First-principles data

Crystal; Case; Functional; Remark; Result
Mg diffusion in bulk fcc Rh; -; RPBE; the same calculation in r2SCAN missed its lab check; "energy of the substitutional Mg above the most stable state of Mg there 0.00 eV; energy of the pair of substitutional Mg and a vacancy on Rh sites above the most stable state of Mg there 1.64 eV"
Mg diffusion along the coincidence interface of Cu(111) with bcc Ta(110); CSL-type match of 14:10 surface cells, in-plane rotation 10.2°, Ta strain 3.1% and -2.7%; RPBE; "the same calculation in r2SCAN missed its lab check; an idealized interface"; "energy of the substitutional Mg above the most stable state of Mg there 0.00 eV; energy of the pair of substitutional Mg and a vacancy on Cu sites above the most stable state of Mg there 0.40 eV"